DFT results

We ran r²SCAN on C_i in cubic boron nitride (q = -1, 1 unpaired spin) and found that its nearest-neighbor C–N distance is 1.31 Å, its k_stretch(C–N) for the nearest N is 56.5 eV/Å², its d_C–B (2 nearest B) is 1.45 Å and its k_stretch(C–B) for the 2 nearest B atoms is 31.8 eV/Å².